Within PBE0, Al3NP2 (P3m1, No. 156) (in the unit cell of Ga3NP2) is found to have a computed minimum direct band gap of 1.610 eV.
Within HSE06@PBE, SnHfSr2O6 (P4/mmm, No. 123) (at 4.5 GPa) is found to have a computed minimum direct band gap of 4.767 eV.